- TaNb2MoSe8 [Pmm2], neutral Se vacancy (site 3 of 4), 24-atom cell: r2SCAN+rVV10 N(E) within ~0.4 eV of EF 0.427 states/eV per atom
- Co3PtNi2, (100) slab, ~11 Å thick, indexed on the ordered crystal's axes, outermost Ni replaced by Pd: HSE (remark: doubtful: the cells may be in different spin or electronic states, so their differences needn't come from the stated change) total magnetic moment per atom 1.30 μB/atom
- In2Ga3Al3N8 [Cm], neutral Al-on-Ga antisite (site 2 of 3), 32-atom cell, from the pure elements: LDA (remark: doubtful: it includes the strain energy of another functional's geometry) formation energy -1.78 eV
- low-temperature orthorhombic La2NiO4, lead dopant on a lanthanum site, 12.5% Pb substitution: r²SCAN (remark: doubtful) total magnetization of the cell 7 Bohr magnetons, largest local spin magnetic moment μ_spin 1.493 Bohr magnetons